Simulation summary

r²SCAN+rVV10 on rev-vdW-DF2 geometries run on clean RuAl(110) surface, ordered monolayer of the thiol C12H10S (R-SH → RS* + ½ H2, R = biphenyl-4-yl), 3.99 molecules/nm², 2 per cell (remark: this kind of calculation missed its lab check; r2SCAN+rVV10's magnetism here may be an artefact; such changes were mostly too negative) finished: change in work function on coating = -1.28 eV